Calculated properties

We ran PBEsol ΔSCF on r2SCAN+rVV10 geometries on a C atom (in a molecule with no bond to the surface; bonded to H and 2 C; one of 3 alike) of intact adsorbed pyridine on amorphous SiO2 with 4.1 OH groups/nm² (surface coverage 0.69 nm⁻²) (remark: not checked against measurements; one small patch, and a learned potential made the glass; the surface is metastable, as it has a lower form) and found that its core-level C 1s binding-energy shift (relative to C bonded to H and 2 C in gaseous pyridine, 1.39 and 1.39 Å from its heavy neighbours) is -0.20 eV.